Computed values

PBEsol predicts that a (100) surface slab of ScPd₅Ag₂ (t_film ≈ 8 Å, surface ∥ parent {110}_tet, Au replacing the outermost Ag) has an electronic density of states near the Fermi level (within about 0.2 eV) of 0.609 states/eV per atom.
LDA predicts that Ca substituting for In in AgInSe2 [R-3m] (25% Ca) has a theoretical HOMO-LUMO gap of 0.000 eV.
PET-OMAD-S (machine-learned potential) predicts that RhPt₈Pd₂(001) surface [C2/m] (5.9-Å-thick slab) has a surface energy σ of 2.04 J/m².
r²SCAN+D3(BJ)-ATM gives Ag_{Si} in Nb₃Si₂ [P4/mbm] (1 out of 12) an electronic density of states near the Fermi level (within about 0.4 eV) of 0.485 states/eV per atom.
N12 gives BaCuBiSe₃(010) surface [P2₁/m] (6.2-Å-thick slab) a VBM depth below vacuum of 4.03 eV.
MACE-MPA-0 (machine-learned potential) gives ScAl₅As₅Se [P1] a formation energy from the elements of -0.44 eV/atom.
LDA predicts that Ga_{As} (3-fold site) in As₂Se₃ [C2/m] (1 out of 12) (remark: doubtful: it includes the strain energy of another functional's geometry) has a ΔE_sub of -0.40 eV.
r2SCAN gives Si₂GeO₆ [Cm] an average bond length from Ge to its 6 closest atoms of 1.876 Å and an average bond length from Si to its 6 closest atoms of 1.795 Å.
r2SCAN gives TiVGe(100) surface [Pnma] (13.2-Å-thick slab) a theoretical band-gap energy of 0.00 eV.
MACE-MPA-0 (machine-learned potential) gives the (100) surface of La2YNi2B2N3 [I4/mmm] (3.6 Å film) a surface energy σ of 1.10 J/m².
r²SCAN+SOC gives CaY₂Au₂CuIn₃ [Amm2] an electronic density of states near the Fermi level (within about 0.2 eV) of 0.382 states/eV per atom.
HSE06 gives Cs₂MgCl₄(100) surface [I4/mmm] (7.6-Å-thick slab) an E_vac − E_CBM of 1.42 eV.
PBEsol gives MoIr₄Cu₃Al₄(100) surface [C2] (4.1-Å-thick slab) a surface energy σ of 2.51 J/m².
HISS predicts that neutral Cu_{Sn} in a sheet of Cu₂SnBr₆ (36-atom supercell) has a total magnetic moment per cell of 3 Bohr magnetons and a highest spin moment of any atom of 0.574 Bohr magnetons.
r²SCAN+D3(BJ) predicts that neutral Va_{S} (next to 2 Nb and 1 V) in NbWV₂S₈ [Pmm2] (24-atom supercell) has an electronic density of states near the Fermi level (within about 0.4 eV) of 0.364 states/eV per atom, a near-E_F spin polarization of -13.48 %, a total magnetic moment per cell of 3.036 Bohr magnetons and a highest spin moment of any atom of 0.902 Bohr magnetons.
r2SCAN predicts that neutral Va_{Pt} in MgPt₆Pd [Fm3̄m] (32-atom supercell) has an electronic density of states near the Fermi level (within about 0.4 eV) of 0.969 states/eV per atom.
r²SCAN+SOC predicts that Ca₃Au₉Sn₂(001) surface [C2/m] (13.4-Å-thick slab) has a workfunction of 3.70 eV.
r²SCAN-L gives A15 Mo₃Ge an electronic density of states near the Fermi level (within about 0.4 eV) of 0.512 states/eV per atom.
PBEsol predicts that neutral Oᵢ in Mg₅Ta₃N₈ [R3̄m] (32-atom supercell) has an electronic density of states near the Fermi level (within about 0.4 eV) of 0.149 states/eV per atom.
HSE06 gives Sc₂SbSe(001) surface [Pnma] (6.7-Å-thick slab) a theoretical band-gap energy of 0.00 eV.
MS-PBEl predicts that Bi_{Se} (site 2 of 6) in ordered In₁.₅Al₀.₅Se₃ [Cm] (1 out of 18) (remark: doubtful: it includes the strain energy of another functional's geometry) has a ΔE_sub of 1.60 eV.
HSE06 predicts that Al_{Co} in WRh₂Co [Amm2] (1 out of 8) has an electronic density of states near the Fermi level (within about 0.4 eV) of 0.390 states/eV per atom, a near-E_F spin polarization of 14.84 %, a total magnetic moment per cell of 10.55 Bohr magnetons and a highest spin moment of any atom of 2.130 Bohr magnetons.
HSE12s predicts that NbW₃Mo₆(010) surface [P2₁/m] (8.9-Å-thick slab) has a workfunction of 4.69 eV.
r2SCAN predicts that the (110) surface of Y2PdGa [P4/mmm] (12.4 Å film) (remark: doubtful) has an electronic density of states near the Fermi level (within about 0.2 eV) of 0.635 states/eV per atom.